[DFT-PBEsol] TiFe2 (C2/m) (remark: not the ground state): mean distance from the Ti site to its 12 nearest neighbours = 2.626 Å